monoclinic Hf1 K2 Li2 Se4 in C2/m, monoclinic by SOGGA -> formation energy from the elements -1.27 eV/atom
monoclinic I5 In2 K3 in C2/m, monoclinic by DFT (PBEsol) -> formation energy from the elements -1.19 eV/atom
Mg2Cd4SeSTe4 in Cm by hybrid DFT (HSE06) -> formation energy from the elements -0.82 eV/atom
Sc2MnRu3Si4 in C222 by MACE-MPA-0 (machine-learned potential) -> formation energy from the elements -0.74 eV/atom
tetragonal Ag1 Au1 Ti4 Zr6 in I4/mmm, tetragonal by PET-MAD-S 1.6 (machine-learned potential) -> formation energy from the elements -0.08 eV/atom
tetragonal Al2 Ge1 Mg1 N4 in I-42m, tetragonal by MS2 (remark: doubtful: it includes the strain energy of another functional's geometry) -> formation energy from the elements -1.02 eV/atom
monoclinic Cl3 Hg1 Li1 in C2/m, monoclinic by r2SCAN+D3(BJ) -> formation energy from the elements -1.28 eV/atom
rhombohedral N3 Sc1 W1 in R3c, rhombohedral by SCAN (remark: doubtful: it includes the strain energy of another functional's geometry) -> formation energy from the elements -1.09 eV/atom
tetragonal Mn3 Sn1 in P4mm, tetragonal by DFT (PBEsol) -> formation energy from the elements 0.15 eV/atom
Na2MgC2O6 in R-3 by DFT (PBEsol) -> formation energy from the elements -1.96 eV/atom
tetragonal ordered LiIn0.5Ga0.5Se2 in I-4, tetragonal by hybrid DFT (HSE06) -> formation energy from the elements -1.03 eV/atom
IrCuAl2 in Cmme by DFT-LDA (remark: doubtful: it includes the strain energy of another functional's geometry) -> formation energy from the elements -0.67 eV/atom
rhombohedral strontium hexafluoroplumbate in R-3, rhombohedral by SevenNet-l3i5 (machine-learned potential) -> formation energy from the elements -2.70 eV/atom
triclinic ordered Ta2.5Nb1.5Al0.5Ga0.5Ge in P1, triclinic by DFT (PBEsol) -> formation energy from the elements -0.32 eV/atom
rhombohedral Ag1 Lu1 S1 Se1 in R-3m, rhombohedral by DFT (PBEsol) -> formation energy from the elements -1.18 eV/atom
Ga5PAs4 in R3m by DFT (r2SCAN) -> formation energy from the elements -0.47 eV/atom